formula; space group; system; functional; remark; result
clean Rh(111) single-crystal surface; -; ordered monolayer of the sulfonic acid C6H6O3S (R-SO3H → RSO3* + ½ H2, R = phenyl); r2SCAN+rVV10 on rev-vdW-DF2 geometries; this kind of calculation missed its lab check; packing density with the lowest energy per molecule among 3.22, 4.02 and 4.6 4.02 molecules/nm²
α-AlF3(01-12) decorated with a single added AlF3 unit; -; reaction Al(CF3COO)3* → Al(CF3COO)3(g) at the added Al atom (originally bonded to 5 F), surface unit cell of 1.92 nm²; HSE06-D3(BJ)//r2SCAN+rVV10; "not checked against measurements; a state may be metastable"; energy to desorb the etch product 3.89 eV
H-covered Mo(100) at a coverage of 5.1 H atoms/nm², starting from the clean surface; -; removal of one surface atom as Mo(g), surface unit cell of 0.79 nm²; rev-vdW-DF2//r2SCAN+rVV10; "not checked against measurements; a rebuilt layer, which a real surface needn't reach; an upper bound; r2SCAN+rVV10's magnetism here may be an artefact"; removal energy at the easiest site found, with any ligands taken from the surface 7.20 eV
cristobalite-like germanium diselenide; I-42d; platinum on the germanium site; DD-RSH-CAM; "a charge may not be stable; a further charge may be stable"; minimum stable charge q_min -4 e
amorphous Al2O3 sandwiched between Mo(110) electrodes with 6.2 additional O atoms/nm²; -; "Mo atom (bonded to 1 O at 2.19 Å, 9 Mo at 2.61 to 3.12 Å and 1 Y at 3.46 Å; bonded to the added Y; in the electrode's outer plane) at Y on Al's site (2.4 Å into the amorphous Al2O3 from the electrode's outer plane) in a stack"; LAK ΔSCF on r2SCAN geometries; "atoms' shifts narrowly missed their lab check; one small model of the interface; the stack has a lower, rebuilt form"; change in the same atom's Mo 3d binding energy on introducing the defect -0.10 eV
nickel monoaluminide; Pm-3m; niobium atoms randomly occupying aluminum lattice sites, Mott two-current model, 6.1 in every 100 lattice sites, equivalent to 12% of Al sites, spins initialized ferromagnetically, lattice vibrations neglected, direction-averaged; LDA + Kubo-Greenwood on PBEsol geometries; spin mixing could raise it; "electrical resistivity in the T → 0 limit 74.7 μΩ cm; concentration-normalised residual resistivity of the defects 12 μΩ cm per % of sites"
substitutional Ir at a lattice site 2.3 Å below the stepped Ru(10-15) surface; -; -; rev-vdW-DF2; -; "signed vertical distance of Ir above the clean slab's top atoms -2.30 angstrom; off-centre displacement of the iridium atom 0.01 angstrom; closest iridium–ruthenium contact distance 2.57 angstrom; AIM atomic charge q_Ir -0.29 e; maximum host-atom displacement 0.03 angstrom"
bare monoclinic HfO2(001); -; "surface Hf atom (bonded to 5 O, and to O of the adsorbate; 0.9 Å below the adsorbate-free surface's top heavy atom) beside intact adsorbed hexafluoroacetylacetone (enol), coverage 0.95 per nm²"; HSE06 ΔSCF on r2SCAN+rVV10 geometries; "its lab check passed, but had no case like this; the surface is metastable, as it has a lower form; at best metastable, as a reacted form is lower; a bond of the surface opens; less sure for a transition metal in a compound"; Hf 4f7/2 binding energy shift relative to the substrate peak 0.15 eV